DFT results

Within r²SCAN+rVV10 on r²SCAN geometries, one impact of a neutral 25 eV Ar atom on mixed H/Cl-terminated Si(111) obtained by exchanging 5.2 H per nm² for Cl on the fully H-capped top Si atoms (incident along the normal, on a line that passes 1.16 Å from Cl 2.0 Å above the top and 1.16 Å from Si 0.1 Å below the top, slab at 0 K, at the moment of the greatest force on the projectile) (remark: not checked against measurements; one trajectory, not a mean) is found to have a potential energy V (zero for the slab at rest with the projectile far away) of 7.94 eV. Within RPBE on r²SCAN geometries, one impact of a neutral 35 eV Ar atom on restructured a-Si3N4 with NH2 and NH (incident along the normal, on a line that passes 1.12 Å from N 4.2 Å below the top and 0.41 Å from Si 5.2 Å below the top, slab at 0 K, at the moment of the greatest force on the projectile) (remark: not checked against measurements; one trajectory, not a mean; a learned potential made the glass) is found to have a potential energy V (zero for the slab at rest with the projectile far away) of 15.21 eV. Within r²SCAN, one impact of a neutral 50 eV Ar atom on bare Ge(100), with buckled dimers (p(2×2)) (incident along the normal, aimed at a point 0.1 Å from the middle of the widest gap between the top atoms, on a line that passes 1.88 Å from Ge 1.6 Å below the top and 0.26 Å from Ge 3.0 Å below the top, slab at 0 K, at the moment of the greatest force on the projectile) (remark: not checked against measurements; one trajectory, not a mean) is found to have a potential energy V (zero for the slab at rest with the projectile far away) of 33.23 eV. One impact of a neutral 15 eV Ar atom on Si0.5Ge0.5(100)-(2×1), with one Cl on each dimer atom (incident along the normal, aimed at a point 0.1 Å from the highest Si atom, on a line that passes 0.64 Å from Cl 1.9 Å above the top and 0.10 Å from Si at the top, slab at 0 K, at the moment of the greatest force on the projectile) was studied in PBEsol on r²SCAN geometries (remark: not checked against measurements; one trajectory, not a mean), where its potential energy V (zero for the slab at rest with the projectile far away) equals 6.70 eV. One impact of a neutral 25 eV Ar atom on SiO2(101) (α-cristobalite) with a surface F density of 4.9 nm⁻² (incident along the normal, on a line that passes 0.67 Å from F 0.9 Å above the top and 1.21 Å from Si 0.6 Å below the top, slab at 0 K, at the moment of the greatest force on the projectile) was studied in RPBE on r²SCAN geometries (remark: not checked against measurements; one trajectory, not a mean), where its potential energy V (zero for the slab at rest with the projectile far away) equals 9.36 eV. Within RPBE on r²SCAN geometries, one impact of a neutral 5 eV Cl atom on bare Ru(0001) (incident along the normal, aimed at a point 0.1 Å from the highest Ru atom, on a line that passes 0.10 Å from Ru at the top and 1.48 Å from Ru 2.0 Å below the top, slab at 0 K, at the moment of the greatest force on the projectile) (remark: not checked against measurements; one trajectory, not a mean) is found to have a potential energy V (zero for the slab at rest with the projectile far away) of 3.85 eV. One impact of a neutral 50 eV Xe atom on adsorbate-free monoclinic HfO2(-111) (incident along the normal, aimed at a point 0.1 Å from the highest Hf atom, on a line that passes 1.69 Å from O at the top and 0.10 Å from Hf 0.9 Å below the top, slab at 0 K, at the moment of the greatest force on the projectile) was studied in r²SCAN (remark: not checked against measurements; one trajectory, not a mean), where its potential energy V (zero for the slab at rest with the projectile far away) equals 31.43 eV.